Relaxed structures from a DFT study of these cases:
- H2 adsorbed on AlN(0001), with NH2 on three in four of the top Al atoms and NH3 on the rest, carrying the product of N-H* + Ru(EtCp)(dmpd) → N-Ru(EtCp)* + Hdmpd
- the reaction Ru(EtCp)* + H2 → RuH* + EtCpH on AlN(0001), with NH2 on three in four of the top Al atoms and NH3 on the rest, carrying the product of N-H* + Ru(EtCp)(dmpd) → N-Ru(EtCp)* + Hdmpd

They can include metastable forms and reference structures, such as a clean host or a free molecule. Learned potentials proposed many of the starting structures, and made any amorphous part.

A slab (Al48C7H46N60Ru), relaxed in r2SCAN+rVV10 with the first 57 atoms held:
162
Lattice="10.7517 0 0 -5.3759 9.3113 0 0 0 32.5" pbc="T T F"
H 1.787 0.009 6
H -0.886 1.552 6
H 1.786 3.095 6
H 7.163 3.113 6
H 4.49 4.656 6
H 1.787 6.216 6
H 7.163 6.199 6
H -0.885 7.759 6
H 1.787 9.303 6
N 7.169 0.002 7.022
N 4.48 1.552 7.023
N 9.854 1.552 7.022
N 1.793 3.106 7.022
N 7.169 3.103 7.022
N -0.896 4.656 7.023
N 4.478 4.656 7.022
N -3.583 6.209 7.023
N 1.793 6.206 7.022
N -0.897 7.76 7.023
N 4.48 7.759 7.023
N -3.583 9.31 7.023
Al 3.621 0.063 7.587
Al 0.896 1.552 7.617
Al 6.199 1.552 7.587
Al 3.62 3.04 7.587
Al -1.755 3.167 7.587
Al 0.823 4.656 7.587
Al 6.272 4.656 7.617
Al -1.755 6.144 7.587
Al 3.62 6.271 7.587
Al 0.896 7.76 7.617
Al 6.199 7.759 7.587
Al 3.621 9.248 7.587
N 3.584 0 9.482
N 8.96 0 9.482
N 0.896 1.552 9.482
N 6.272 1.552 9.482
N -1.792 3.104 9.482
N 3.584 3.104 9.482
N 0.896 4.656 9.482
N 6.272 4.656 9.482
N -1.792 6.208 9.482
N 3.584 6.208 9.482
N -4.48 7.759 9.482
N 0.896 7.759 9.482
Al 1.792 0 10.07
Al 7.168 0 10.07
Al -0.896 1.552 10.07
Al 4.48 1.552 10.07
Al 1.792 3.104 10.07
Al 7.168 3.104 10.07
Al -0.896 4.656 10.07
Al 4.48 4.656 10.07
Al -3.584 6.208 10.07
Al 1.792 6.208 10.07
Al -0.896 7.759 10.07
Al 4.48 7.759 10.07
N 1.791 0.002 11.948
N -0.894 1.556 11.949
N 4.484 4.653 11.95
N 1.787 6.21 11.947
N 7.165 6.205 11.949
N 4.483 7.762 11.948
N 4.482 1.552 11.961
N 1.791 3.1 11.953
N 7.166 3.109 11.952
N -0.897 4.656 11.961
N -0.892 7.757 11.952
N 1.789 9.308 11.95
Al 3.583 6.209 12.545
Al 8.961 0.004 12.559
Al 0.894 1.548 12.578
Al 6.281 1.554 12.565
Al 3.582 3.107 12.564
Al 8.955 3.101 12.571
Al 0.9 4.655 12.565
Al 6.274 4.66 12.582
Al -1.8 6.211 12.567
Al -4.476 7.759 12.568
Al 0.897 7.758 12.579
Al -1.796 9.304 12.56
N 8.958 0.006 14.431
N 3.582 6.21 14.411
N -4.475 7.759 14.447
N -1.791 9.304 14.44
N 0.893 1.545 14.452
N 6.281 1.554 14.451
N 3.587 3.106 14.457
N 8.948 3.108 14.457
N 0.904 4.654 14.452
N 6.267 4.666 14.462
N -1.8 6.209 14.453
N 0.902 7.753 14.462
Al 4.485 1.546 14.972
Al -0.895 4.656 14.983
Al 4.476 4.684 15.041
Al 4.475 7.756 15.01
Al 1.789 0.001 15.08
Al 9.853 1.552 15.079
Al 1.794 3.09 15.075
Al 7.151 3.111 15.101
Al -3.587 6.213 15.098
Al 1.817 6.212 15.063
Al -0.891 7.752 15.068
Al 1.799 9.307 15.063
N 7.061 0.019 16.923
N 1.911 0.059 16.943
N 4.494 1.41 16.916
N -0.902 1.74 16.916
N 1.715 3.148 16.933
N 7.122 3.166 16.945
N 4.358 4.741 16.921
N -0.878 4.769 16.927
N 1.908 6.128 16.947
N 7.167 6.153 16.939
N -0.836 7.643 16.929
N 4.424 7.805 16.885
H 3.87 8.622 17.12
H 3.624 0.9 17.186
H 5.341 0.852 17.159
H 0.833 2.679 17.178
H 3.586 4.143 17.202
H 1.772 5.128 17.16
H -0.847 5.788 17.163
H 5.356 8.024 17.22
H 7.677 0.714 17.331
H 9.044 2.241 17.28
H -0.075 4.295 17.339
H 5.195 4.329 17.322
H -1.73 4.353 17.304
H -0.056 8.175 17.303
H 1.313 0.719 17.421
H 4.564 2.299 17.397
H 7.074 4.095 17.356
H 1.113 6.58 17.386
H -1.649 8.038 17.385
H -3.569 8.47 17.399
H 1.939 8.464 17.395
H 2.408 2.679 17.499
H 6.307 6.193 17.48
H -2.822 6.462 17.521
H 10.081 1 17.562
H 6.859 2.457 17.609
Ru 3.657 6.335 18.299
H 8.744 0.287 19.439
H 0.94 8.806 19.46
H -2.369 8.44 19.798
H 5.58 4.993 19.971
C 4.707 5.633 20
C 4.729 7.06 19.984
H 5.618 7.676 19.954
H -2.154 7.757 19.998
C 3.336 5.195 20.088
H 1.452 6.396 20.124
C 2.534 6.381 20.094
C 3.37 7.549 20.056
H 2.981 4.179 20.184
C 2.959 8.978 20.248
C 1.453 9.184 20.347
H 6.586 0.933 20.445
H 8.803 0.045 21.166
H 1.047 8.668 21.218

A slab (Al48C7H44N60Ru), relaxed in r2SCAN+rVV10 with the first 57 atoms held:
160
Lattice="10.7517 0 0 -5.3759 9.3113 0 0 0 32.5" pbc="T T F"
H 1.787 0.009 6
H -0.886 1.552 6
H 1.786 3.095 6
H 7.163 3.113 6
H 4.49 4.656 6
H 1.787 6.216 6
H 7.163 6.199 6
H -0.885 7.759 6
H 1.787 9.303 6
N 7.169 0.002 7.022
N 4.48 1.552 7.023
N 9.854 1.552 7.022
N 1.793 3.106 7.022
N 7.169 3.103 7.022
N -0.896 4.656 7.023
N 4.478 4.656 7.022
N -3.583 6.209 7.023
N 1.793 6.206 7.022
N -0.897 7.76 7.023
N 4.48 7.759 7.023
N -3.583 9.31 7.023
Al 3.621 0.063 7.587
Al 0.896 1.552 7.617
Al 6.199 1.552 7.587
Al 3.62 3.04 7.587
Al -1.755 3.167 7.587
Al 0.823 4.656 7.587
Al 6.272 4.656 7.617
Al -1.755 6.144 7.587
Al 3.62 6.271 7.587
Al 0.896 7.76 7.617
Al 6.199 7.759 7.587
Al 3.621 9.248 7.587
N 3.584 0 9.482
N 8.96 0 9.482
N 0.896 1.552 9.482
N 6.272 1.552 9.482
N -1.792 3.104 9.482
N 3.584 3.104 9.482
N 0.896 4.656 9.482
N 6.272 4.656 9.482
N -1.792 6.208 9.482
N 3.584 6.208 9.482
N -4.48 7.759 9.482
N 0.896 7.759 9.482
Al 1.792 0 10.07
Al 7.168 0 10.07
Al -0.896 1.552 10.07
Al 4.48 1.552 10.07
Al 1.792 3.104 10.07
Al 7.168 3.104 10.07
Al -0.896 4.656 10.07
Al 4.48 4.656 10.07
Al -3.584 6.208 10.07
Al 1.792 6.208 10.07
Al -0.896 7.759 10.07
Al 4.48 7.759 10.07
N 7.165 3.107 11.948
N 4.484 4.654 11.95
N 1.787 6.212 11.946
N 4.484 7.765 11.948
N 1.791 9.31 11.949
N 1.788 0.002 11.954
N -0.888 1.552 11.95
N 4.479 1.55 11.962
N 1.793 3.098 11.951
N -0.897 4.655 11.959
N 7.164 6.208 11.95
N -0.894 7.757 11.95
Al 3.585 6.214 12.541
Al 8.962 0.004 12.567
Al 0.899 1.55 12.592
Al 6.278 1.553 12.561
Al 3.581 3.107 12.565
Al 8.956 3.095 12.561
Al 0.903 4.651 12.559
Al 6.276 4.659 12.575
Al -1.799 6.21 12.565
Al -4.48 7.761 12.578
Al 0.894 7.762 12.573
Al -1.798 9.302 12.568
N 8.958 0.007 14.443
N 6.275 1.556 14.447
N 8.947 3.098 14.44
N 0.907 4.65 14.441
N -1.8 6.201 14.45
N 3.582 6.215 14.405
N -1.794 9.297 14.449
N 0.903 1.554 14.472
N 3.588 3.109 14.46
N 6.27 4.664 14.453
N 0.898 7.762 14.451
N 6.267 7.758 14.464
Al 4.478 1.545 14.972
Al -0.892 4.645 14.959
Al 4.465 4.68 15.021
Al 1.81 6.217 15.031
Al 4.467 7.755 15.04
Al -0.893 1.559 15.089
Al 1.799 3.096 15.108
Al 7.159 3.114 15.074
Al -3.589 6.218 15.087
Al -0.888 7.743 15.083
Al -3.594 9.308 15.106
Al 1.792 9.31 15.06
N 1.722 0.014 16.943
N 7.042 0.035 16.929
N 4.49 1.34 16.914
N -0.861 1.704 16.914
N 1.86 3.076 16.948
N 7.204 3.176 16.94
N -0.943 4.652 16.9
N 4.476 4.843 16.9
N 1.846 6.138 16.907
N -3.585 6.308 16.936
N -0.837 7.558 16.928
N 4.355 7.766 16.926
H 3.714 0.698 17.122
H 1.64 5.156 17.095
H 5.42 5.202 17.063
H 3.688 8.511 17.104
H 5.406 0.895 17.161
H -1.818 4.181 17.189
H -0.881 5.633 17.221
H 7.785 0.599 17.331
H -0.166 4.104 17.265
H 1.025 6.62 17.27
H -1.766 7.45 17.322
H 5.223 8.175 17.275
H 7.071 2.306 17.439
H 1.072 2.659 17.43
H 6.584 3.841 17.377
H 4.454 3.966 17.402
H 1.754 8.451 17.403
H 1.766 0.878 17.462
H -0.374 1.008 17.46
H 9.162 2.138 17.459
H 4.331 2.169 17.47
H -3.155 5.621 17.536
H 6.411 6.723 17.465
H -0.32 8.217 17.494
H -3.377 8.538 17.509
H 2.436 3.601 17.593
Ru 3.534 6.257 18.306
H 8.973 0.475 19.15
H 1.367 8.663 19.765
H 3.142 3.909 20.022
C 3.326 4.975 20.002
H 5.581 5.148 20.047
C 4.613 5.632 20.033
H 1.264 5.841 19.998
C 2.334 6.004 20.028
C 8.526 0.505 20.146
C 4.383 7.039 20.092
C 2.962 7.296 20.111
H 5.159 7.793 20.123
H 7.956 1.431 20.236
C 2.27 8.596 20.382
H 9.344 0.547 20.868
H 1.922 8.608 21.424

A slab (Al48H36N60Ru), relaxed in r2SCAN+rVV10 with the first 57 atoms held:
145
Lattice="10.7517 0 0 -5.3759 9.3113 0 0 0 32.5" pbc="T T F"
H 1.787 0.009 6
H -0.886 1.552 6
H 1.786 3.095 6
H 7.163 3.113 6
H 4.49 4.656 6
H 1.787 6.216 6
H 7.163 6.199 6
H -0.885 7.759 6
H 1.787 9.303 6
N 7.169 0.002 7.022
N 4.48 1.552 7.023
N 9.854 1.552 7.022
N 1.793 3.106 7.022
N 7.169 3.103 7.022
N -0.896 4.656 7.023
N 4.478 4.656 7.022
N -3.583 6.209 7.023
N 1.793 6.206 7.022
N -0.897 7.76 7.023
N 4.48 7.759 7.023
N -3.583 9.31 7.023
Al 3.621 0.063 7.587
Al 0.896 1.552 7.617
Al 6.199 1.552 7.587
Al 3.62 3.04 7.587
Al -1.755 3.167 7.587
Al 0.823 4.656 7.587
Al 6.272 4.656 7.617
Al -1.755 6.144 7.587
Al 3.62 6.271 7.587
Al 0.896 7.76 7.617
Al 6.199 7.759 7.587
Al 3.621 9.248 7.587
N 3.584 0 9.482
N 8.96 0 9.482
N 0.896 1.552 9.482
N 6.272 1.552 9.482
N -1.792 3.104 9.482
N 3.584 3.104 9.482
N 0.896 4.656 9.482
N 6.272 4.656 9.482
N -1.792 6.208 9.482
N 3.584 6.208 9.482
N -4.48 7.759 9.482
N 0.896 7.759 9.482
Al 1.792 0 10.07
Al 7.168 0 10.07
Al -0.896 1.552 10.07
Al 4.48 1.552 10.07
Al 1.792 3.104 10.07
Al 7.168 3.104 10.07
Al -0.896 4.656 10.07
Al 4.48 4.656 10.07
Al -3.584 6.208 10.07
Al 1.792 6.208 10.07
Al -0.896 7.759 10.07
Al 4.48 7.759 10.07
N 1.79 0.001 11.946
N -0.895 1.556 11.949
N 7.165 6.204 11.948
N -0.89 7.758 11.949
N 1.79 9.308 11.95
N 4.483 1.552 11.96
N 1.792 3.097 11.952
N 7.164 3.111 11.952
N -0.897 4.655 11.957
N 4.482 4.656 11.953
N 1.79 6.209 11.951
N 4.481 7.761 11.951
Al 8.96 0.005 12.561
Al 0.893 1.546 12.577
Al 6.282 1.554 12.565
Al 3.583 3.106 12.564
Al 8.953 3.102 12.571
Al 0.9 4.652 12.562
Al 6.272 4.66 12.584
Al -1.797 6.211 12.561
Al 3.584 6.211 12.558
Al -4.476 7.759 12.568
Al 0.898 7.759 12.578
Al -1.795 9.304 12.559
N 8.959 0.009 14.434
N 0.903 4.646 14.445
N -1.791 6.21 14.439
N 3.585 6.215 14.438
N -4.474 7.759 14.444
N -1.791 9.304 14.437
N 0.891 1.54 14.451
N 6.283 1.553 14.451
N 3.588 3.104 14.458
N 8.943 3.111 14.457
N 6.261 4.668 14.463
N 0.902 7.757 14.459
Al 4.488 1.544 14.974
Al -0.895 4.657 14.982
Al 4.475 4.676 15.048
Al 4.484 7.768 15.016
Al 1.791 -0.001 15.081
Al -0.9 1.559 15.079
Al 1.791 3.086 15.068
Al 7.146 3.114 15.104
Al -3.576 6.213 15.093
Al 1.801 6.209 15.065
Al -0.891 7.753 15.065
Al 1.799 9.308 15.063
N 7.068 0.006 16.93
N 1.914 0.054 16.942
N 4.506 1.39 16.915
N -0.924 1.767 16.911
N 1.742 3.126 16.931
N 7.058 3.171 16.939
N -0.88 4.79 16.924
N -3.541 6.147 16.913
N 1.877 6.126 16.93
N -0.833 7.649 16.924
N 4.492 7.922 16.909
N 4.337 4.654 16.956
H 5.358 0.835 17.147
H -0.826 5.814 17.144
H 3.871 8.702 17.127
H 3.644 0.869 17.185
H 0.829 2.719 17.172
H 3.539 4.056 17.188
H 1.765 5.133 17.17
H 5.418 8.211 17.208
H 9.03 2.284 17.267
H 5.182 4.22 17.327
H -1.752 4.421 17.3
H -0.061 8.178 17.314
H 1.334 0.71 17.446
H 7.707 0.671 17.352
H 4.578 2.265 17.422
H 2.392 2.536 17.432
H 7.075 4.094 17.367
H -0.104 4.303 17.364
H 1.103 6.587 17.395
H -1.653 8.021 17.385
H 1.907 8.426 17.369
H -3.529 8.467 17.409
H 6.362 6.199 17.489
H -2.766 6.438 17.486
H 10.104 1.089 17.605
H 6.914 2.447 17.623
Ru 3.881 6.34 18.006
H 5.274 6.365 18.846

A slab (Al48C7H44N60Ru), relaxed in r2SCAN+rVV10 with the first 57 atoms held:
160
Lattice="10.7517 0 0 -5.3759 9.3113 0 0 0 32.5" pbc="T T F"
H 1.787 0.009 6
H -0.886 1.552 6
H 1.786 3.095 6
H 7.163 3.113 6
H 4.49 4.656 6
H 1.787 6.216 6
H 7.163 6.199 6
H -0.885 7.759 6
H 1.787 9.303 6
N 7.169 0.002 7.022
N 4.48 1.552 7.023
N 9.854 1.552 7.022
N 1.793 3.106 7.022
N 7.169 3.103 7.022
N -0.896 4.656 7.023
N 4.478 4.656 7.022
N -3.583 6.209 7.023
N 1.793 6.206 7.022
N -0.897 7.76 7.023
N 4.48 7.759 7.023
N -3.583 9.31 7.023
Al 3.621 0.063 7.587
Al 0.896 1.552 7.617
Al 6.199 1.552 7.587
Al 3.62 3.04 7.587
Al -1.755 3.167 7.587
Al 0.823 4.656 7.587
Al 6.272 4.656 7.617
Al -1.755 6.144 7.587
Al 3.62 6.271 7.587
Al 0.896 7.76 7.617
Al 6.199 7.759 7.587
Al 3.621 9.248 7.587
N 3.584 0 9.482
N 8.96 0 9.482
N 0.896 1.552 9.482
N 6.272 1.552 9.482
N -1.792 3.104 9.482
N 3.584 3.104 9.482
N 0.896 4.656 9.482
N 6.272 4.656 9.482
N -1.792 6.208 9.482
N 3.584 6.208 9.482
N -4.48 7.759 9.482
N 0.896 7.759 9.482
Al 1.792 0 10.07
Al 7.168 0 10.07
Al -0.896 1.552 10.07
Al 4.48 1.552 10.07
Al 1.792 3.104 10.07
Al 7.168 3.104 10.07
Al -0.896 4.656 10.07
Al 4.48 4.656 10.07
Al -3.584 6.208 10.07
Al 1.792 6.208 10.07
Al -0.896 7.759 10.07
Al 4.48 7.759 10.07
N -0.888 1.551 11.95
N 7.164 3.11 11.948
N 4.485 4.655 11.949
N 1.788 6.212 11.947
N 4.484 7.764 11.95
N 1.791 9.309 11.946
N 1.788 0.003 11.956
N 4.479 1.551 11.962
N 1.794 3.096 11.953
N -0.896 4.654 11.956
N 7.163 6.207 11.953
N -0.895 7.758 11.95
Al 3.586 6.212 12.547
Al 8.96 0.002 12.566
Al 0.896 1.55 12.592
Al 6.28 1.552 12.557
Al 3.584 3.11 12.567
Al 8.956 3.095 12.557
Al 0.903 4.651 12.554
Al 6.271 4.659 12.582
Al -1.797 6.209 12.561
Al -4.481 7.761 12.581
Al 0.894 7.763 12.57
Al -1.797 9.304 12.567
N 8.952 0.006 14.439
N 6.281 1.553 14.438
N 8.948 3.095 14.434
N 0.905 4.648 14.433
N -1.795 6.199 14.445
N 3.581 6.213 14.412
N 0.893 7.762 14.447
N 0.899 1.553 14.478
N 3.592 3.113 14.462
N 6.265 4.662 14.465
N 6.269 7.761 14.468
N -1.789 9.303 14.454
Al 4.488 1.55 14.967
Al -0.892 4.641 14.96
Al 1.804 6.213 15.023
Al 4.455 7.76 15.049
Al 1.794 0.001 15.096
Al 9.852 1.546 15.083
Al 1.797 3.105 15.096
Al 7.16 3.11 15.064
Al 4.461 4.685 15.064
Al -3.586 6.213 15.082
Al -0.891 7.742 15.075
Al 1.791 9.304 15.066
N 7.048 0.01 16.931
N 1.902 0.118 16.948
N 4.565 1.441 16.911
N 9.847 1.51 16.935
N 7.195 3.169 16.93
N -0.883 4.549 16.902
N 4.435 4.895 16.945
N 1.765 6.151 16.893
N 7.103 6.193 16.932
N -0.867 7.584 16.914
N 4.393 7.749 16.923
N 1.75 3.131 16.954
H 5.404 0.848 17.139
H 3.684 1.034 17.25
H -0.062 3.99 17.195
H -1.751 4.076 17.202
H 1.515 5.204 17.154
H 5.36 5.302 17.152
H 0.951 6.687 17.194
H 5.334 7.538 17.233
H 4.243 8.714 17.23
H 7.823 0.529 17.336
H 1.867 2.187 17.318
H 6.524 3.8 17.346
H -0.821 5.495 17.285
H 1.822 8.401 17.345
H -0.065 1.892 17.353
H 9.092 2.025 17.372
H 4.708 2.336 17.361
H 7.088 2.29 17.423
H -1.713 7.259 17.362
H -2.866 8.767 17.41
H 1.035 0.171 17.471
H 2.382 3.72 17.488
H 4.366 4.062 17.514
H 7.516 5.474 17.507
H -3.676 7.047 17.467
H -0.378 8.217 17.529
Ru 3.417 6.354 18.303
H 0.175 6.315 19.468
H 0.602 8.015 19.609
C 2.201 6.683 20.013
C 3.283 7.622 20.003
H 3.174 8.698 19.984
H 4.9 4.685 20.102
C 2.755 5.354 20.087
C 4.185 5.499 20.078
C 4.524 6.887 20.052
C 0.75 7.03 20.067
H 5.521 7.302 20.095
H 2.196 4.434 20.193
C 0.215 7.041 21.501
H -0.843 7.309 21.527
H 0.328 6.059 21.962
H 0.765 7.759 22.112

A slab (Al48H36N60Ru), relaxed in r2SCAN+rVV10 with the first 57 atoms held:
145
Lattice="10.7517 0 0 -5.3759 9.3113 0 0 0 32.5" pbc="T T F"
H 1.787 0.009 6
H -0.886 1.552 6
H 1.786 3.095 6
H 7.163 3.113 6
H 4.49 4.656 6
H 1.787 6.216 6
H 7.163 6.199 6
H -0.885 7.759 6
H 1.787 9.303 6
N 7.169 0.002 7.022
N 4.48 1.552 7.023
N 9.854 1.552 7.022
N 1.793 3.106 7.022
N 7.169 3.103 7.022
N -0.896 4.656 7.023
N 4.478 4.656 7.022
N -3.583 6.209 7.023
N 1.793 6.206 7.022
N -0.897 7.76 7.023
N 4.48 7.759 7.023
N -3.583 9.31 7.023
Al 3.621 0.063 7.587
Al 0.896 1.552 7.617
Al 6.199 1.552 7.587
Al 3.62 3.04 7.587
Al -1.755 3.167 7.587
Al 0.823 4.656 7.587
Al 6.272 4.656 7.617
Al -1.755 6.144 7.587
Al 3.62 6.271 7.587
Al 0.896 7.76 7.617
Al 6.199 7.759 7.587
Al 3.621 9.248 7.587
N 3.584 0 9.482
N 8.96 0 9.482
N 0.896 1.552 9.482
N 6.272 1.552 9.482
N -1.792 3.104 9.482
N 3.584 3.104 9.482
N 0.896 4.656 9.482
N 6.272 4.656 9.482
N -1.792 6.208 9.482
N 3.584 6.208 9.482
N -4.48 7.759 9.482
N 0.896 7.759 9.482
Al 1.792 0 10.07
Al 7.168 0 10.07
Al -0.896 1.552 10.07
Al 4.48 1.552 10.07
Al 1.792 3.104 10.07
Al 7.168 3.104 10.07
Al -0.896 4.656 10.07
Al 4.48 4.656 10.07
Al -3.584 6.208 10.07
Al 1.792 6.208 10.07
Al -0.896 7.759 10.07
Al 4.48 7.759 10.07
N -0.89 1.549 11.949
N 7.163 3.111 11.944
N 1.791 9.306 11.948
N 1.79 0.001 11.955
N 4.477 1.551 11.958
N 1.793 3.096 11.951
N -0.897 4.655 11.954
N 4.483 4.659 11.952
N 1.791 6.211 11.951
N 7.165 6.208 11.953
N -0.893 7.759 11.951
N 4.483 7.761 11.954
Al 8.96 0 12.569
Al 0.896 1.548 12.587
Al 6.279 1.553 12.55
Al 3.584 3.111 12.562
Al 8.955 3.094 12.552
Al 0.901 4.651 12.551
Al 6.271 4.66 12.579
Al -1.796 6.212 12.563
Al 3.586 6.213 12.564
Al -4.481 7.762 12.581
Al 0.894 7.761 12.577
Al -1.796 9.304 12.568
N 8.954 0.003 14.445
N 6.279 1.558 14.424
N 8.949 3.093 14.426
N 0.9 4.643 14.429
N -1.792 6.203 14.448
N 3.578 6.216 14.446
N 0.898 1.549 14.469
N 3.591 3.113 14.452
N 6.267 4.665 14.459
N -4.481 7.764 14.468
N 0.894 7.756 14.458
N -1.786 9.303 14.455
Al 4.489 1.553 14.965
Al -0.898 4.639 14.959
Al 1.791 6.202 15.036
Al 1.798 0.004 15.096
Al 7.164 0 15.062
Al 9.853 1.548 15.078
Al 1.796 3.098 15.076
Al 7.161 3.109 15.054
Al 4.47 4.671 15.074
Al -3.586 6.212 15.079
Al -0.892 7.746 15.09
Al 4.465 7.768 15.062
N 1.915 0.12 16.943
N 7.011 0.061 16.906
N -0.86 1.513 16.925
N 4.592 1.481 16.901
N 1.765 3.123 16.938
N 7.204 3.206 16.917
N -0.932 4.534 16.9
N 4.44 4.881 16.939
N 1.634 6.078 16.919
N 7.088 6.223 16.929
N -0.85 7.611 16.934
N 4.466 7.83 16.966
H 5.446 0.882 17.116
H -0.127 3.977 17.22
H -1.816 4.05 17.159
H 1.443 5.106 17.17
H 5.332 5.334 17.175
H 0.801 6.61 17.189
H 4.352 8.815 17.24
H 7.745 0.62 17.328
H 3.725 1.088 17.277
H -0.03 1.923 17.334
H 1.881 2.169 17.281
H 4.756 2.388 17.317
H 6.504 3.829 17.298
H -0.892 5.467 17.31
H 5.399 7.549 17.271
H 9.123 1.945 17.42
H 7.11 2.344 17.439
H 2.485 3.666 17.398
H -3.573 7.11 17.403
H -1.67 7.297 17.429
H 1.822 8.484 17.397
H -2.799 8.834 17.417
H 1.073 0.183 17.5
H 7.497 5.508 17.512
H -0.315 8.236 17.523
H 4.336 4.118 17.593
Ru 3.253 6.581 17.999
H 2.499 7.743 18.831
